We ran HSE06 hybrid DFT on a Fe dopant on a Ga site neighboring a Sc dopant on a Ga site in hexagonal gallium mononitride (charge +1, spin 2, about C1 symmetry, nucleus: Ga with 4 N at 1.93 to 2.01 Å, 3.15 Å from the atom with the most spin) (remark: the isotropic part lacks core polarization) and found that its A_iso(⁶⁹Ga) is 22.3 MHz and its Ga-69 dipolar hyperfine constant A_dip (A∥ = A_iso + 2A_dip) is 0.12 MHz. We ran PBEsol on HSE06 geometries on Cd on Ga's site next to interstitial H in zinc-blende GaP (F-43m) (charge -1, spin 1/2, about C3v symmetry, nucleus: Ga with 4 P at 2.35 to 2.37 Å and 1 H at 2.57 Å, 2.57 Å from the atom with the most spin, mean of 3 alike) (remark: this charge is never the stable one; the isotropic part lacks core polarization) and found that its A_iso(⁶⁹Ga) is 412 MHz and its Ga-69 dipolar hyperfine constant A_dip (A∥ = A_iso + 2A_dip) is 7.03 MHz. When a Be dopant on a Ga site neighboring a Ti dopant on a Ga site in beta-gallium sesquioxide (C2/m) (charge +1, spin 1/2, on the Ga site with 4 O at a mean 1.84 Å and the Ga site with 6 O at a mean 2.00 Å, about Cs symmetry, nucleus: Ga with 4 O at 1.82 to 1.86 Å, 3.24 Å from the atom with the most spin) is calculated with DD-PBE0 on HSE06 geometries (remark: the isotropic part lacks core polarization), the A_iso(⁶⁹Ga) is -2.06 MHz and the Ga-69 dipolar hyperfine constant A_dip (A∥ = A_iso + 2A_dip) is 0.48 MHz.